Calculated properties

The initial uptake of (benzene)(1,3-cyclohexadiene)ruthenium after the inhibitor aniline (100 Pa; a full layer wherever it stays) on bare TiN(100) versus amorphous Si3N4 with 4.3 NH2 and 4.3 NH per nm² (precursor at 10 Pa) was studied in transition-state theory on rev-vdW-DF2//r2SCAN+rVV10 (no better than guessing on published processes) (remark: this method missed its lab check on sticking probabilities; first steps on ideal surfaces, not a film's selectivity; one patch of a glass that a learned potential made; the limits are for a further step that takes 1 s or no time; the slab has a lower form; this approach missed its lab check on selectivity; uptake on Si3N4 may be too low; uptake on TiN(100) may be too low), where its lower-bound log₁₀ uptake-rate ratio, TiN(100)/Si₃N₄, at 150 °C equals -50.6, its lower-bound log₁₀ uptake-rate ratio, TiN(100)/Si₃N₄, at 250 °C equals -41.0, its lower-bound log₁₀ uptake-rate ratio, TiN(100)/Si₃N₄, at 350 °C equals -34.5, its upper end of the estimated range of log10 of the TiN(100)-to-Si₃N₄ uptake rate ratio at 150 °C equals -44.8, its upper end of the estimated range of log10 of the TiN(100)-to-Si₃N₄ uptake rate ratio at 250 °C equals -33.5 and its upper end of the estimated range of log10 of the TiN(100)-to-Si₃N₄ uptake rate ratio at 350 °C equals -27.0.